Relaxed structures from a DFT study of Cd on Al's site at the Al core of the 30° Shockley partial in AlP (F-43m)

They can include metastable forms and reference structures, such as a clean host or a free molecule. Learned potentials proposed many of the starting structures, and made any amorphous part.

The defect in the dipole's cell (Al287CdP288, charge -1), relaxed in r2SCAN:
576
Lattice="20.7067 -18.9869 0.9243 19.6401 18.9869 -0.847 0 0 15.4947" pbc="T T T"
P 12.066 9.082 -0.36
Al 27.741 9.871 -0.305
P 16.6 5.922 -0.197
P 23.322 5.913 -0.168
Al 18.844 6.705 -0.166
Al 25.555 6.697 -0.224
P 18.815 9.075 -0.181
P 25.518 9.069 -0.227
Al 14.322 9.862 -0.241
Al 21.054 9.86 -0.176
P 14.351 12.231 -0.215
Al 23.285 13.019 -0.173
P 21.16 2.755 -0.087
Al 23.394 3.541 -0.113
Al 16.669 3.556 -0.132
P 21.054 12.232 -0.143
Al 16.595 13.033 -0.148
P 16.661 15.404 -0.068
P 23.308 15.391 -0.1
Al 14.694 0.404 0.039
Al 21.281 0.385 0.029
Al 18.908 16.208 -0.042
P 12.531 -0.443 0.127
Al 25.943 -2.761 0.218
Al 12.555 -2.819 0.273
P 28.292 -6.708 0.374
Al 10.358 -6.079 0.449
P 30.552 -3.479 0.369
Al 30.539 -5.865 0.464
P 10.395 -3.752 0.454
P 8.099 -6.758 0.572
Al 5.881 -2.791 0.682
Al 32.823 -2.723 0.788
P 5.936 -0.407 0.816
Al 3.778 0.431 0.92
P 39.83 -0.406 1.029
Al 37.61 0.397 1.088
P 33.002 -0.364 1.155
P 4.09 2.787 1.159
Al 6.363 3.556 1.225
P 6.42 5.927 1.326
Al 33.311 3.607 1.404
P 33.348 5.975 1.451
Al 8.681 6.691 1.501
P 9.255 -0.591 1.613
P 11.03 2.716 1.609
P 31.081 2.927 1.572
Al 28.876 6.777 1.609
P 28.862 9.136 1.624
Al 10.943 9.903 1.556
Al 13.27 3.549 1.723
P 13.215 5.919 1.65
P 26.669 5.929 1.712
Al 15.466 6.704 1.729
P 15.451 9.074 1.706
Al 24.404 9.855 1.718
P 24.396 12.227 1.748
P 17.796 2.76 1.827
P 24.508 2.759 1.834
Al 20.035 3.546 1.838
Al 26.735 3.55 1.761
P 19.966 5.916 1.778
Al 22.203 6.701 1.767
P 22.17 9.072 1.757
Al 17.695 9.865 1.755
P 17.711 12.237 1.789
Al 19.949 13.029 1.805
P 28.994 -0.416 1.864
P 20.005 15.402 1.886
Al 22.239 16.207 1.865
P 15.719 -0.398 2.03
P 22.407 -0.407 1.977
Al 11.359 0.387 1.982
Al 17.942 0.395 1.982
Al 24.631 0.387 1.95
P 18.099 -16.212 2.125
Al 20.327 -15.414 2.088
P 20.323 -3.56 2.106
Al 15.85 -2.767 2.134
Al 22.559 -2.773 2.11
P 20.393 -13.041 2.166
Al 22.631 -12.252 2.175
Al 15.933 -12.24 2.22
P 15.939 -9.869 2.249
P 22.655 -9.879 2.203
Al 18.17 -9.086 2.205
Al 24.899 -9.092 2.246
P 18.148 -6.715 2.189
P 24.89 -6.721 2.218
Al 20.383 -5.929 2.173
P 13.632 -3.57 2.232
P 27.091 -3.557 2.196
Al 29.335 -2.727 2.234
Al 31.06 0.647 2.157
Al 13.673 -5.943 2.27
Al 27.137 -5.924 2.286
Al 9.224 -2.896 2.305
P 29.409 -9.909 2.385
Al 11.466 -9.108 2.378
P 11.453 -6.743 2.411
P 31.669 -6.697 2.43
Al 6.98 -5.977 2.518
Al 33.929 -5.933 2.629
P 6.998 -3.61 2.569
Al 7.247 0.399 2.625
P 33.983 -3.562 2.71
Al 36.252 -2.778 2.8
P 2.762 -0.404 2.87
Al 0.55 0.405 2.923
P 36.473 -0.411 2.993
Al 34.244 0.363 3.077
P 7.545 2.721 3.146
P 34.393 2.757 3.31
Al 32.236 6.741 3.409
Al 9.826 3.466 3.482
Al 30.034 3.679 3.544
P 9.82 5.859 3.466
P 29.988 6.033 3.533
P 12.067 9.081 3.515
Al 12.065 6.696 3.566
P 25.522 9.085 3.647
Al 14.318 9.871 3.63
Al 27.746 9.894 3.571
P 14.406 2.755 3.699
P 27.852 2.762 3.694
Al 16.658 3.543 3.747
P 16.596 5.912 3.679
P 23.322 5.921 3.705
Al 18.84 6.702 3.71
Al 25.553 6.711 3.65
P 18.817 9.073 3.694
Al 21.057 9.863 3.698
P 14.34 12.246 3.653
P 21.067 12.237 3.731
Al 16.589 13.032 3.726
Al 23.301 13.03 3.701
Al 27.966 0.372 3.834
P 21.16 2.758 3.785
Al 23.39 3.549 3.761
P 16.647 15.403 3.814
P 23.359 15.409 3.772
Al 18.892 16.206 3.832
P 19.078 -0.404 3.915
P 25.736 -0.403 3.912
Al 14.537 0.394 3.934
Al 21.295 0.389 3.9
P 21.439 -16.207 4.019
Al 23.682 -15.409 4.029
Al 19.201 -2.771 4.035
P 12.277 -0.407 4.048
Al 16.973 -15.424 4.072
P 17.038 -13.044 4.145
P 23.754 -13.038 4.115
Al 19.269 -12.252 4.109
P 19.288 -9.877 4.139
Al 21.526 -9.089 4.136
P 21.511 -6.717 4.118
Al 17.03 -5.933 4.128
Al 23.754 -5.931 4.142
P 16.976 -3.563 4.066
P 23.697 -3.562 4.068
Al 25.94 -2.762 4.103
Al 26.002 -12.251 4.178
P 26.036 -9.875 4.195
Al 14.824 -9.094 4.197
P 14.804 -6.725 4.19
P 28.299 -6.696 4.247
P 30.574 -3.458 4.238
Al 12.49 -2.774 4.153
P 12.599 -9.885 4.283
Al 28.287 -9.081 4.297
Al 10.304 -5.917 4.332
Al 30.547 -5.855 4.334
P 10.256 -3.508 4.343
P 8.09 -6.726 4.447
Al 5.957 -2.788 4.551
P 6.235 -0.412 4.642
Al 32.87 -2.748 4.652
Al 3.97 0.398 4.767
Al 31.133 0.645 4.752
P 39.76 -0.405 4.903
Al 37.542 0.399 4.964
P 4.124 2.769 5.025
P 33.207 -0.427 5.051
Al 6.384 3.546 5.082
P 6.431 5.922 5.188
Al 33.339 3.616 5.277
P 33.357 5.982 5.33
Al 8.686 6.693 5.368
Al 10.943 9.906 5.428
P 10.985 2.686 5.51
P 31.13 2.901 5.457
P 13.204 5.901 5.528
Al 28.876 6.771 5.482
P 28.862 9.131 5.491
Al 13.246 3.524 5.607
Al 26.727 3.554 5.62
P 26.666 5.931 5.579
Al 15.457 6.697 5.601
Al 22.203 6.7 5.643
P 15.446 9.069 5.574
P 22.168 9.071 5.633
Al 17.692 9.862 5.628
Al 24.401 9.852 5.594
P 24.39 12.222 5.629
P 17.801 2.76 5.699
P 24.502 2.76 5.701
Al 20.038 3.547 5.713
P 19.966 5.916 5.653
P 17.71 12.235 5.659
Al 19.95 13.029 5.674
P 20.008 15.403 5.749
Al 22.243 16.212 5.722
P 15.735 -0.405 5.841
P 29.192 -0.35 5.762
Al 17.952 0.394 5.827
Al 24.616 0.39 5.828
P 22.397 -0.408 5.854
P 18.082 -16.212 5.996
Al 20.315 -15.413 5.961
P 20.388 -13.039 6.039
Al 22.626 -12.243 6.049
Al 20.384 -5.929 6.05
P 20.322 -3.56 5.986
Al 15.85 -2.773 5.991
Al 22.558 -2.772 5.988
Al 15.94 -12.235 6.097
P 15.941 -9.865 6.129
P 22.656 -9.871 6.076
Al 18.172 -9.084 6.082
Al 24.902 -9.082 6.121
P 18.149 -6.713 6.069
P 24.901 -6.709 6.092
Al 13.677 -5.95 6.126
P 13.633 -3.579 6.064
P 27.121 -3.531 6.067
Al 29.371 -2.689 6.112
Al 11.235 0.377 6.067
Al 11.466 -9.115 6.219
P 11.454 -6.752 6.215
Al 27.15 -5.906 6.161
P 29.411 -9.907 6.255
P 31.667 -6.694 6.303
Al 6.973 -5.984 6.408
Al 9.195 -2.89 6.407
Al 33.927 -5.933 6.511
P 6.974 -3.623 6.485
P 33.977 -3.564 6.604
Al 36.243 -2.772 6.686
P 2.784 -0.396 6.668
Al 0.565 0.406 6.744
Al 7.121 0.421 6.715
P 36.452 -0.404 6.9
Al 34.23 0.41 7.011
P 7.506 2.757 7.043
P 9.207 -0.581 7.086
P 34.401 2.785 7.198
P 9.812 5.873 7.341
Al 32.23 6.752 7.285
Al 9.802 3.485 7.37
Al 30.014 3.639 7.395
P 29.993 6.006 7.392
Al 12.061 6.7 7.439
P 12.066 9.084 7.388
Al 27.739 9.873 7.443
Al 25.553 6.697 7.528
P 25.517 9.07 7.521
Al 14.321 9.865 7.501
P 14.348 12.236 7.522
P 14.43 2.759 7.569
P 27.827 2.78 7.557
Al 23.394 3.543 7.639
Al 16.668 3.557 7.617
P 16.6 5.923 7.551
P 23.32 5.915 7.58
Al 18.843 6.706 7.583
P 18.814 9.076 7.569
Al 21.053 9.861 7.573
P 21.053 12.233 7.607
Al 16.594 13.033 7.598
Al 23.284 13.02 7.576
P 23.307 15.392 7.65
Al 27.992 0.41 7.651
P 21.16 2.755 7.661
P 16.66 15.404 7.685
Al 18.907 16.209 7.704
P 19.049 -0.4 7.794
P 25.763 -0.392 7.753
Al 14.693 0.404 7.787
Al 21.279 0.386 7.778
P 21.442 -16.207 7.882
Al 23.687 -15.411 7.888
P 16.959 -3.556 7.942
P 23.709 -3.555 7.938
Al 19.189 -2.768 7.909
P 12.53 -0.443 7.876
Al 16.982 -15.417 7.954
P 17.043 -13.039 8.021
P 23.756 -13.039 7.978
Al 26.007 -12.261 8.045
Al 19.272 -12.249 7.986
P 19.293 -9.875 8.013
Al 21.53 -9.086 8.011
P 21.517 -6.714 7.991
Al 17.02 -5.928 8.003
Al 23.759 -5.924 8.015
Al 12.554 -2.819 8.021
Al 25.955 -2.751 7.972
P 26.036 -9.882 8.066
Al 14.813 -9.087 8.073
P 14.788 -6.715 8.067
P 28.296 -6.7 8.122
P 30.565 -3.47 8.117
P 12.58 -9.861 8.158
Al 28.286 -9.085 8.17
Al 10.357 -6.079 8.197
Al 30.544 -5.86 8.211
P 10.394 -3.752 8.201
P 8.098 -6.756 8.319
Al 5.88 -2.79 8.432
Al 32.84 -2.721 8.536
P 5.935 -0.406 8.564
Al 3.777 0.431 8.669
P 39.832 -0.404 8.762
Al 37.613 0.399 8.819
P 33.038 -0.37 8.886
P 4.089 2.787 8.907
Al 6.363 3.556 8.972
P 6.42 5.927 9.073
Al 33.312 3.608 9.162
P 33.35 5.977 9.201
Al 8.681 6.691 9.248
P 31.086 2.926 9.314
Al 28.884 6.764 9.347
Al 10.941 9.905 9.304
P 9.254 -0.591 9.363
P 11.03 2.717 9.357
P 13.215 5.92 9.398
P 28.865 9.127 9.362
Al 13.27 3.55 9.471
Al 26.745 3.544 9.521
P 19.966 5.916 9.527
P 26.674 5.923 9.456
Al 15.465 6.708 9.476
Al 22.203 6.701 9.517
P 15.448 9.078 9.452
P 22.17 9.072 9.506
Al 17.692 9.868 9.504
Al 24.404 9.855 9.467
P 17.706 12.24 9.539
P 24.395 12.227 9.496
P 29.013 -0.419 9.598
P 17.797 2.761 9.575
P 24.514 2.758 9.578
Al 20.035 3.546 9.587
Al 19.945 13.032 9.554
P 19.999 15.404 9.636
Al 22.234 16.207 9.613
P 22.419 -0.405 9.716
Al 11.359 0.387 9.73
Al 17.943 0.395 9.731
Al 24.648 0.387 9.691
Al 20.324 -15.414 9.834
P 15.719 -0.398 9.777
P 18.096 -16.211 9.87
P 20.394 -13.04 9.912
Al 22.632 -12.251 9.922
P 22.656 -9.878 9.949
P 18.15 -6.714 9.936
Al 20.385 -5.928 9.919
P 20.326 -3.558 9.851
P 27.099 -3.552 9.944
Al 15.85 -2.767 9.882
Al 22.563 -2.771 9.857
Al 31.094 0.635 9.857
Al 15.934 -12.239 9.972
P 15.94 -9.868 9.996
Al 18.171 -9.085 9.952
Al 24.9 -9.09 9.993
P 24.892 -6.719 9.965
Al 13.673 -5.944 10.017
Al 27.139 -5.919 10.037
P 13.632 -3.57 9.979
Al 29.344 -2.725 9.99
P 29.408 -9.909 10.13
Al 11.467 -9.11 10.125
Al 9.224 -2.897 10.053
P 11.453 -6.745 10.157
P 31.665 -6.696 10.179
Al 6.98 -5.977 10.267
P 6.997 -3.611 10.318
Al 33.929 -5.94 10.372
Al 7.245 0.399 10.374
P 33.986 -3.579 10.451
Al 36.245 -2.767 10.551
P 2.753 -0.403 10.617
P 36.497 -0.403 10.719
Al 0.539 0.405 10.67
Al 34.262 0.363 10.825
P 7.544 2.72 10.893
P 34.384 2.759 11.069
Al 9.825 3.466 11.229
P 9.819 5.859 11.213
Al 32.235 6.742 11.161
Al 30.047 3.67 11.313
P 29.988 6.033 11.269
Al 12.064 6.696 11.313
P 12.065 9.08 11.262
Al 27.751 9.885 11.314
P 27.863 2.75 11.444
P 14.406 2.755 11.446
P 16.595 5.914 11.426
Al 25.56 6.707 11.397
P 18.816 9.075 11.441
P 25.525 9.081 11.393
Al 14.317 9.872 11.378
Al 21.056 9.864 11.446
P 14.334 12.245 11.404
Al 23.3 13.03 11.449
P 21.164 2.757 11.531
Al 16.657 3.544 11.494
Al 23.396 3.545 11.507
P 23.327 5.918 11.451
Al 18.84 6.702 11.457
P 21.065 12.239 11.478
Al 16.581 13.038 11.476
P 23.357 15.409 11.52
P 25.747 -0.401 11.647
Al 21.304 0.388 11.642
Al 27.999 0.357 11.601
P 16.636 15.409 11.566
Al 18.882 16.209 11.583
P 19.084 -0.403 11.66
Al 14.538 0.395 11.681
P 21.434 -16.208 11.766
Al 16.961 -15.428 11.822
Al 23.678 -15.411 11.776
P 16.978 -3.562 11.813
P 23.698 -3.563 11.813
Al 19.204 -2.77 11.781
P 12.278 -0.407 11.796
P 17.041 -13.045 11.892
P 23.751 -13.04 11.862
Al 19.269 -12.253 11.856
Al 26 -12.253 11.925
P 19.288 -9.877 11.886
P 26.034 -9.878 11.942
Al 14.825 -9.092 11.946
Al 21.525 -9.089 11.883
P 14.805 -6.723 11.937
P 21.51 -6.717 11.864
Al 17.032 -5.931 11.875
Al 23.753 -5.931 11.888
Al 12.491 -2.774 11.9
Al 25.942 -2.761 11.851
P 12.601 -9.883 12.03
Al 28.285 -9.084 12.044
P 28.297 -6.701 11.995
P 30.573 -3.456 11.994
Al 10.305 -5.919 12.078
Al 30.541 -5.847 12.083
P 10.257 -3.509 12.09
P 8.092 -6.733 12.192
Al 5.956 -2.789 12.299
Al 32.889 -2.77 12.409
P 6.23 -0.412 12.39
Al 3.963 0.397 12.515
Cd 31.167 0.588 12.472
P 39.752 -0.403 12.655
Al 37.528 0.393 12.717
P 33.397 -0.53 12.786
P 4.121 2.767 12.772
Al 6.382 3.544 12.829
P 6.428 5.919 12.935
Al 33.322 3.64 13.037
P 33.374 6.005 13.079
Al 8.684 6.69 13.115
P 31.129 2.998 13.239
Al 28.883 6.765 13.226
P 28.864 9.127 13.238
Al 10.939 9.904 13.175
P 10.985 2.686 13.257
P 13.203 5.901 13.275
P 26.671 5.926 13.326
Al 15.456 6.697 13.348
P 15.445 9.07 13.323
Al 24.403 9.851 13.339
P 17.802 2.76 13.445
P 24.506 2.756 13.448
Al 13.246 3.525 13.354
Al 26.735 3.547 13.363
P 19.968 5.915 13.399
Al 22.205 6.698 13.388
P 22.17 9.069 13.378
Al 17.691 9.864 13.375
P 17.708 12.236 13.405
P 24.391 12.221 13.374
Al 19.948 13.031 13.421
Al 20.04 3.545 13.458
P 20.006 15.404 13.496
Al 22.24 16.212 13.47
P 15.738 -0.404 13.588
P 22.401 -0.408 13.6
P 29.091 -0.409 13.558
Al 17.955 0.394 13.572
Al 24.624 0.384 13.566
P 18.077 -16.216 13.744
Al 20.308 -15.417 13.709
P 20.323 -3.558 13.732
Al 15.851 -2.773 13.737
Al 22.559 -2.773 13.732
P 20.385 -13.043 13.787
Al 15.95 -12.222 13.844
Al 22.623 -12.249 13.796
P 22.65 -9.878 13.823
Al 18.177 -9.078 13.829
P 18.151 -6.709 13.816
P 24.887 -6.725 13.839
Al 20.385 -5.927 13.796
P 13.634 -3.579 13.811
P 27.096 -3.568 13.814
Al 11.236 0.376 13.814
P 15.948 -9.854 13.877
Al 24.895 -9.094 13.868
Al 13.677 -5.95 13.873
Al 27.133 -5.928 13.907
Al 29.333 -2.705 13.862
P 29.408 -9.911 14.002
Al 11.467 -9.115 13.966
P 11.455 -6.751 13.962
P 31.661 -6.699 14.051
Al 6.976 -5.989 14.153
P 6.975 -3.626 14.231
Al 9.195 -2.892 14.154
Al 33.922 -5.947 14.272
P 33.971 -3.588 14.374
Al 36.223 -2.763 14.436
P 2.778 -0.396 14.418
Al 0.557 0.405 14.497
Al 7.12 0.421 14.462
P 36.455 -0.399 14.676
P 9.207 -0.582 14.832
Al 34.221 0.404 14.757
P 7.506 2.756 14.79
P 34.4 2.782 14.944
Al 32.228 6.755 15.027
Al 9.802 3.484 15.117
Al 30.005 3.664 15.143
P 9.811 5.872 15.089
P 29.984 6.029 15.161
Al 12.061 6.699 15.187
P 14.43 2.759 15.316
P 27.823 2.778 15.31
Al 27.951 0.4 15.4
P 19.05 -0.4 15.541
P 25.731 -0.402 15.518
P 21.44 -16.209 15.629
Al 23.685 -15.413 15.636
Al 16.978 -15.422 15.702
P 23.754 -13.042 15.726
Al 19.272 -12.251 15.734
P 21.512 -6.718 15.739
P 16.959 -3.555 15.689
P 23.699 -3.562 15.687
Al 19.19 -2.768 15.656
P 17.044 -13.041 15.769
Al 26.005 -12.264 15.793
P 19.292 -9.877 15.761
P 26.033 -9.887 15.814
Al 14.814 -9.085 15.82
Al 21.528 -9.089 15.759
P 14.789 -6.712 15.815
Al 17.02 -5.927 15.751
Al 23.754 -5.931 15.762
P 12.581 -9.857 15.907
Al 28.284 -9.091 15.918
